r2SCAN gives tetragonal Al4 Au1 Si1 (P4/mmm, No. 123) (remark: doubtful; without LO-TO splitting) a highest-frequency Γ mode without LO–TO splitting of 399 cm-1.

r2SCAN gives Ta4CuAg2 (Cmmm) (remark: without LO-TO splitting) a highest-frequency Γ mode without LO–TO splitting of 309 cm-1.